First-principles data

| Formula | Space group | Case | Theory | Remark | Mean electron effective mass [electron masses] |
|---|---|---|---|---|---|
| ordered MoSe1.5Te0.5 | P3m1, #156 | - | PBE+D3(BJ) | - | 0.52 |
| Sr2HfTiO6 | P4/mmm | - | GGA-PBE | - | 0.67 |
| ordered In0.5Ga1.5O3 | R3, #146 | +3% equibiaxial strain in (0001) | DFT-LDA | - | 0.19 |
| Au3TaS2Te2 | Cmm2, #35 | - | r²SCAN | - | 0.26 |
| Hf2TiO6 | Immm | - | GGA-PBE | doubtful | 2.61 |
| TiSO5 | Pnma, #62 | +1.6% equibiaxial strain in (001) | GGA-PBEsol | doubtful | 1.04 |
| Al8P3As5 | Amm2 | - | DFT-LDA | doubtful | 0.34 |
| ordered CdS0.2Se0.6Te0.2 | Imm2, #44 | - | r²SCAN+rVV10 | - | 0.10 |
| InGaAlP3 | P3m1, #156 | - | GGA-PBEsol | - | 0.12 |
| RbScTiO4 | I4mm | - | GGA-PBEsol | doubtful | 1.25 |
| Ti5SiN8 | F-43m, #216 | - | mBJ | - | 0.43 |
| Ba2CaWS6 | I4/m, #87 | - | GGA-PBEsol | doubtful: the gap is so narrow that the bands may be inverted | 0.38 |